| compound | symmetry | case | theory | calculated E_g [eV] |
|---|---|---|---|---|
| FePtCu | Imm2 | (100) surface, 4.0 Å film | HSE06 | 0.00 |
| Na2BaSiSe4(100) | #121 | 7.4 Å film | HSE06 | 3.19 |
| YHfIr2 | P4/mmm | (110) surface, 6.8 Å film | LDA | 0.00 |
| ZrPS | P4/nmm | (100) surface, 5.3 Å film | mBEEF | 0.00 |
| MgTiAu4(110) | #123 | 9.6 Å film | HSE12s | 0.00 |
| Lu2Cr2CSi2 | #69 | - | HSE06 | 0.00 |
| PdAu2(11-20) | #166 | 8.5 Å film | HSE06 | 0.00 |
| RbCl3(100) | #2 | 11.0 Å film | HSE06 | 3.90 |
| Cu2ZnAl2(100) | #59 | 6.1 Å film | HSE06 | 0.00 |
| Ti4Co(100) | #87 | 10.5 Å film | BEEF-vdW | 0.00 |
| BaSI | C2/m | (010) surface, 9.5 Å film | HSEsol+SOC | 2.53 |
| Cd2Mg2STe3 | #8 | - | PBEsol | 1.09 |